a-GaZnO (Ga:Zn = 1:5), Zn atom (bonded to 4 O; 3.38 Å from the defect) at an O vacancy holding one H (charge +1; as H on metal; the missing O was bonded to 2 Ga and 1 Zn; nearest metals Ga at 1.9 Å, Ga at 2.0 Å, Zn at 2.6 Å, Zn at 3.0 Å and Zn at 3.4 Å) by r2SCAN meta-GGA (remark: such values missed their lab check; a learned potential made the glass) => nuclear quadrupole coupling constant C_Q of ⁶⁷Zn 19.4 MHz, quadrupole asymmetry parameter η 0.48